Computed values

With r2SCAN+rVV10, we obtain for the reaction [C6H6N]* + Al(iBu)3 → iBu* + [C6H6N]Al(iBu)2* (Al(iBu)3 = triisobutylaluminium) at a full inhibitor layer of aniline (bound by aniline → C6H6N* + ½ H2; 1.9 per nm²) on bare Ru(0001) slab (1.57 nm² cell) (remark: an unconfirmed saddle) an atoms-in-molecules (AIM) charge of the reacting Ru atom at the transition state of 0.09 e, an atoms-in-molecules (AIM) charge of the reacting N atom at the transition state of -1.39 e, an atoms-in-molecules (AIM) charge of the reacting Al atom at the transition state of 2.38 e and an atoms-in-molecules (AIM) charge of the reacting C atom at the transition state of -0.50 e.

With r2SCAN+rVV10, we obtain for a full inhibitor layer of butylsilane (bound by SiH3(nBu) + H* → SiC4H11* + H2) on a-HfO₂ slab with 6.7 surface OH per nm² (1.19 nm² cell, 4.2 molecules per nm²) (remark: this method missed its lab check on layers' densities and losses; one patch of a glass that a learned potential made; this layer may not form) an average reaction energy per molecule of -1.30 eV.

Calculations on bis(ethylcyclopentadienyl)ruthenium adsorbed on a full inhibitor layer of benzaldehyde (bound by benzaldehyde → benzaldehyde*; 2.2 per nm²), less one molecule per cell, on clean TiN(100) surface (1.78 nm² cell) with transition-state theory on optB88-vdW//r2SCAN+rVV10 (remark: not checked against measurements; with estimated vibrations) yield an Ea(molecular desorption, 250 °C) in the Arrhenius rate law of 1.60 eV, a log10 of the rate constant for non-dissociative desorption in s⁻¹ at 150 °C of -0.8, a log10 of the rate constant for non-dissociative desorption in s⁻¹ at 250 °C of 2.9 and a log10 of the rate constant for non-dissociative desorption in s⁻¹ at 350 °C of 5.3.

With optB88-vdW//r2SCAN+rVV10, we obtain for tricarbonyl(trimethylenemethane)ruthenium adsorbed on a full inhibitor layer of aniline (bound by aniline → C6H6N* + ½ H2; 3.7 per nm²), less one molecule per cell, on bare Cu(110) slab (1.08 nm² cell) (remark: not checked against measurements) a non-dissociative adsorption energy (negative if bound) of -0.85 eV.